the aqueous conversion of [Hf(C2F3O2)(OH)3(H2O)2] (distorted octahedral, singlet, ligand bound by 1 carboxyl O) to [Hf(C2F3O2)(OH)3(H2O)3] (capped octahedral, singlet, ligand bound by 1 carboxyl O), balanced by liquid water; ligand, in any protonation state: trifluoroacetate by r²SCAN-D4/SMD//B3LYP-D4 with no outer waters (remark: not checked against measurements) -> standard free energy change ΔG° at 25 °C 20.7 kJ/mol
short-circuited Cr(001)/BaTiO3(001)/Cr(001) capacitor with a tetragonal P4mm film, 17 cation planes thick, ending in BaO, bcc Cr strained to fit the film, abrupt single-domain model, polarity named as it started, planes counted from the interface that the polarization points away from by r²SCAN+rVV10 (remark: not checked against measurements; the film lost most of its polarization as it relaxed) -> mean net Bader charge on the cations of cation layer 1 1.44 e, mean net Bader charge on the cations of cation layer 2 2.19 e, mean net Bader charge on the cations of cation layer 3 1.56 e, mean net Bader charge on the cations of cation layer 4 2.24 e, mean net Bader charge on the cations of cation layer 5 1.56 e, mean net Bader charge on the cations of cation layer 6 2.26 e
splitting of a C6 chain into CCCCC and a single carbon atom (all adsorbed) on the silicon-terminated (10-12) face of TaSi2, chain-C6: a chain of bare carbon atoms by RPBE//rev-vdW-DF2 (remark: not checked against measurements; the surface itself rearranges) -> energy change of the surface reaction, each species adsorbed on its own 0.92 eV
amorphous In-Ga oxide (In:Ga = 1:2), Ga atom (bonded to 4 O; 3.26 Å from the defect) at interstitial H (charge -1; as H on metal; nearest metals In at 1.9 Å, In at 1.9 Å, Ga at 2.7 Å, Ga at 2.8 Å and Ga at 3.3 Å) by LAK on r²SCAN geometries (remark: such values missed their lab check; a learned potential made the glass; usually not the lowest form at this charge) -> ⁷¹Ga C_Q -14.7 MHz
Rh (Fm-3m), jump of one solute Cu atom into a neighboring Rh vacancy, 2.69 Å jump with fractional vector 0, 0.5, 0.5 by PBEsol + a wind-force scattering model (remark: the same calculation in r2SCAN missed its lab check; the calculated sign isn't robust; its sign is often wrong in transition metals) -> electromigration wind-force coefficient K, Z*_wind × ρ, with j parallel to the jump vector (negative = force in the direction of electron flow) 4 μΩ·cm
amorphous Ga-Zn oxide (Ga:Zn = 1:5), O atom (bonded to 3 Zn; 3.82 Å from the defect) at interstitial H (charge -1; as a hydroxyl; nearest metals Zn at 2.4 Å, Zn at 2.4 Å, Zn at 2.6 Å, Zn at 2.6 Å and Zn at 2.7 Å) by r²SCAN (remark: such values missed their lab check; a learned potential made the glass; metals trap two of the electrons, and in HSE06 such forms are almost never as stable as charge +1; includes a lasting rearrangement of the glass) -> ¹⁷O C_Q 4.05 MHz, quadrupolar asymmetry 0.70
reconstructed, initially bare β-Ga2O3(010) surface with 7.3 HCl/nm² adsorbed, reaction HCl(g) → HCl(surface, split or whole), 1.37 nm² cell by HSE06//r²SCAN+rVV10 (remark: not checked against measurements; a rebuilt layer, which a real surface needn't reach) -> integral reaction energy at this coverage, averaged from zero coverage -1.65 eV, avg. reaction energy, initial coverage 5.1 nm⁻², final coverage as stated -1.12 eV
gas-phase reaction GeMe3(OEt) → GeMe3(OH) + C2H4 by ωB97M(2)//PBE0-D3(BJ) (remark: not checked against measurements) -> enthalpy of activation at 298 K (one step) 264.7 kJ/mol
clean TiN(100), C atom (bonded to 2 O and C) of intact adsorbed EtCOOH, coverage 0.86 per nm² by RPBE ΔSCF on r²SCAN+rVV10 geometries (remark: its lab check passed, but had no case like this; at best metastable, as a reacted form is lower) -> BE(C 1s) relative to the Fermi edge with single-line experimental calibration 287.46 eV
the reaction AlH(CH3)2* → AlH(CH3)* + CH3* on Al-terminated θ-CuAl2(001) precovered with 21.9 Cu per nm², 1.46 nm² cell by rev-vdW-DF2 (remark: this method puts whole depositions too far uphill; the surface itself rearranges; the layer rearranges into a lower form than its reference; it may split as it lands; a bond is so stretched that an adsorbate may be little more than its pieces; an adsorbed state may be short-lived; the layer has a lower arrangement that the search missed; the layer is metastable) -> energy change of the surface reaction, each species adsorbed on its own 0.51 eV
the gas-phase dissociative ionization e⁻ + SnH3(OMe) → SnH2(OMe)⁺ + H + 2 e⁻ by PBE0-D3(BJ)//ωB97X-D3(BJ) (remark: not checked against measurements) -> thermodynamic energy threshold E_thr at 0 K 10.34 eV
CaPt5 (P6/mmm, No. 191), (10-11) top surface, current in that plane and perpendicular to [-12-10], single crystal with fully diffuse surfaces by r²SCAN + a Boltzmann size-effect model (remark: not checked against measurements; its bulk resistivity comes from a calculation that missed its lab check) -> ρ_film (5 nm, 295 K) 34.4 μΩ·cm, ρ_film (10 nm, 295 K) 25.6 μΩ·cm, ρ_film (20 nm, 295 K) 21.1 μΩ·cm
T-phase (P42/nmc) HfO2 (101) film with 5 layers of metal ions and vacuum on both sides, indexed on a 3.6 × 3.6 × 5.2 Å cell, with 1 × (O replaced by 2 F) on each face per 45 Å² cell by r²SCAN on r²SCAN+rVV10 geometries (remark: not checked against measurements; it may have no barrier to the lower form; only metastable) -> surface energy per unit area (mean of both faces, relative to the crystal and free HF and H2O at 0 K) 0.37 J/m^2, energy measured from bulk monoclinic (P21/c) and reservoirs of free HF and H2O at 0 K 251.3 meV per cation, E(products) − E(reactants) per O replaced by 2 F when the clean slab reacts with HF and liberates H2O -2.633 eV, absolute difference in E_vac between the top and bottom surfaces 0.00 eV
aqueous equilibrium [VO(OH)3] + Cl⁻ + H2O + H⁺ ⇌ [VO2Cl(H2O)3] by ωB97M-V/SMD//B3LYP-D4 with 12 explicit outer waters plus a DLPNO-CCSD(T) correction found without them (remark: not checked against measurements, and ωB97M-V/SMD's mean absolute error on binding constants is 1.8 log units; a large T1 diagnostic) -> logarithm of the equilibrium constant (log_10 K) at 25 °C 6.8
Ge-doped rutile TiO2 (5 Ge replacing Ti in 8 formula units), one quasi-random cell, stress-free, space group Immm, the ideal rutile cell's axes a ≤ b by GGA-PBEsol (remark: not checked against measurements) -> unit cell parameter a 4.492 Å, b-axis lattice constant 4.492 Å, cell length c 2.912 Å, formula unit volume Vfu 29.38 Å^3, maximum lattice angle deviation from 90° 0.1 deg
gas-phase dissociation Ti(NEtMe)2 → Ti(NEtMe) + NEtMe by ωB97M-V//ωB97X-D3(BJ) (remark: not checked against measurements; a ground state's spin is unsure) -> dissociation energy at 0 K 3.48 eV
bare Ru(0001), reaction RuCpEt(CO)2 → Ru(C5H5)Et(CO)* + CO* (RuCpEt(CO)2 = dicarbonyl(cyclopentadienyl)(ethyl)ruthenium) at a full inhibitor layer of butanethiol (bound by BuSH → C4H9S* + ½ H2; 5.7 per nm²), 1.57 nm² cell by rev-vdW-DF2//r²SCAN+rVV10 (remark: not checked against measurements; a structure isn't fully relaxed; a surface atom is drawn up, over an unknown barrier; from a constrained structure, not a true saddle; the inhibitors move aside, over an unknown barrier) -> saddle-point energy relative to the isolated reactants 5.36 eV, ETS − EIS, with the adsorbed state as initial state (IS) 5.66 eV, change in transition-state energy on inhibition, inhibited minus uninhibited, most favourable site on each surface 8.01 eV
bare Pt(111) versus amorphous SiO2 with 4.1 OH per nm², initial uptake of tricarbonyl(trimethylenemethane)ruthenium after the inhibitor (dimethylamino)trimethylsilane (100 Pa; a full layer wherever it stays), precursor at 10 Pa by transition-state theory on r²SCAN+rVV10 (no better than guessing on published processes) (remark: this method missed its lab check on sticking probabilities; first steps on ideal surfaces, not a film's selectivity; one patch of a glass that a learned potential made; the limits are for a further step that takes 1 s or no time; the reference surface relaxed to a lower form; the slab has a lower form; this approach missed its lab check on selectivity; uptake on Pt(111) is rough; uptake on SiO2 is rough) -> lower limit of log10 r_uptake(Pt(111)) − log10 r_uptake(SiO2) at 150 °C 23.4, lower limit of log10 r_uptake(Pt(111)) − log10 r_uptake(SiO2) at 250 °C 18.9, upper limit of the common logarithm of the uptake rate on Pt(111) divided by that on SiO2, 150 °C 27.0, upper limit of the common logarithm of the uptake rate on Pt(111) divided by that on SiO2, 250 °C 23.8
amorphous InGaZnO4 (cooled at 270 K/ps), Zn atom (bonded to 4 O; to 5 O without the defect; 2.23 Å from the defect) at an O vacancy (charge 0; the missing O was bonded to 2 In, 1 Ga and 1 Zn; nearest metals Ga at 1.5 Å, Zn at 2.2 Å, In at 2.3 Å, In at 2.8 Å and Ga at 3.3 Å) by HSE06 on r²SCAN geometries (remark: such values missed their lab check; a learned potential made the glass) -> ⁶⁷Zn quadrupole coupling constant (C_Q) 28.5 MHz
Al-doped rutile TiO2 with 2 Al replacing Ti and 1 O vacancy per 12 formula units, lowest arrangement found, stress-free, space group Pm by LDA (remark: not checked against measurements) -> calculated electronic band gap 1.94 eV
4H-silicon carbide, Gd_Si, 4H polytype, quasi-cubic (k) Si site, charge -1, no free-carrier scattering, 1e20 defects/cm³ by PBEsol (partly with r²SCAN force constants) + T-matrix and Boltzmann transport (remark: the same calculation in r2SCAN missed its lab check on dopants that give free carriers; the defect's scattering is probably a little low; from a small supercell, whose images affect the defect strongly) -> mean defect scattering rate of 2 THz phonons 11 ns⁻¹, mean defect scattering rate of 3 THz phonons 1100 ns⁻¹, mean defect scattering rate of 4 THz phonons 92 ns⁻¹, mean defect scattering rate of 6 THz phonons 62 ns⁻¹, mean defect scattering rate of 8 THz phonons 94 ns⁻¹, mean defect scattering rate of 12 THz phonons 91 ns⁻¹
Ba-site-substituted BaTiO3 in the perovskite structure (7 Ca per 8 f.u.), one quasi-random cell, stress-free, space group Pm, pseudocubic axes a ≤ b ≤ c by LDA (remark: the same calculation in PBEsol on the r2SCAN+rVV10 structure missed its lab check) -> aa component of the electronic dielectric tensor 6.12, optical dielectric constant along the b axis 5.81, clamped-ion dielectric constant in the c direction 5.87
interstitial hydrogen near the interface between amorphous HfO2 and the underlying amorphous SiO2, 0.4 Å into the amorphous SiO2 from interface 2, bonded to 1 O at charge +1, bonded to 1 Si at charge -1 by HISS (remark: one site in one model; a metastable level in HSE06; the H stays a proton, with its electrons on the stack's own atoms; not converged with the cell's size; its depth differs with its charge; the same calculation in HSE06 missed its lab check) -> thermodynamic charge-state transition energy (0/-1) measured from the valence band top of amorphous HfO2 2.79 eV
gas-phase dissociative ionization e⁻ + BMe2(StBu) → BMe2 + StBu⁺ (rearranged) + 2 e⁻ by r²SCAN-D4//ωB97X-D3(BJ) (remark: not checked against measurements) -> thermodynamic energy threshold E_thr at 0 K 10.53 eV